DFT results

Compound & Functional & Remark & Result \\
\hline
amorphous Ge$_{39}$Si$_{10}$S$_{31.6}$Se$_{19.4}$ & a learned potential & - & mass per unit volume 3.592 g cm⁻³; atomic number density 38.23 atoms/nm³; MCN 2.96 \\
amorphous 50Sc$_2$O$_3$-50Y$_2$O$_3$ (mol%) & r²SCAN+rVV10 & a learned potential made the glass & density (d) 4.514 g cm⁻³; modulus of elasticity 121 GPa; average number of nearest neighbors per cation 5.93; average nearest-neighbor bond length 2.200 Å; formation energy per atom -3.80 eV/atom \\
amorphous Si$_{0.93}$Zr$_{0.07}$O$_{0.58}$N$_{0.947}$ & r²SCAN with HSE06's shift & a learned potential made the glass & theoretical optical band gap E$_g$ from the Tauc plot 3.68 eV; real part of the refractive index at 633 nm 1.901 \\
amorphous Fe$_{49}$B$_{28}$Co$_{23}$ & r2SCAN & a learned potential made the glass & density (d) 7.483 g cm⁻³; average coordination number Z 12.0; average nearest-neighbor bond length 2.406 Å; formation energy per atom -0.0260 eV/atom \\
amorphous In72Ga12Sn9Zn7 oxide & r2SCAN & a learned potential made the glass & ε(0) 15.5 \\
amorphous Sb55In7Te30Se8 & r²SCAN with HSE06's shift & a learned potential made the glass & real part of the refractive index at 1550 nm 5.578 \\
amorphous 33.3Ga$_2$O$_3$-36SnO$_2$-18.7WO$_3$-12HfO$_2$ (mol%) & r²SCAN+rVV10 & a learned potential made the glass & density (d) 6.325 g cm⁻³; modulus of elasticity 110 GPa; average number of nearest neighbors per cation 5.22; average nearest-neighbor bond length 1.968 Å; formation energy per atom -2.12 eV/atom \\
amorphous Si58Mg29Y13 oxide & r2SCAN & a learned potential made the glass & ε(0) 7.23 \\
amorphous 72SiO$_2$-28CaO (mol%) & r²SCAN+rVV10 & a learned potential made the glass & density (d) 2.594 g cm⁻³; modulus of elasticity 66.5 GPa; average number of nearest neighbors per cation 4.57; average nearest-neighbor bond length 1.912 Å; formation energy per atom -3.09 eV/atom \\
amorphous Si$_{19}$Se$_{54.3}$Te$_{26.7}$ & r²SCAN+D3 & a learned potential made the glass & formation energy per atom -0.182 eV/atom \\
amorphous 60SnO$_2$-25ZnO-15WO$_3$ (mol%) & r2SCAN & a learned potential made the glass & ε(0) 15.2 \\
amorphous Hf$_{0.75}$Al$_{0.25}$O$_{1.141}$N$_{0.489}$ & r2SCAN & a learned potential made the glass & ε(0) 19.1 \\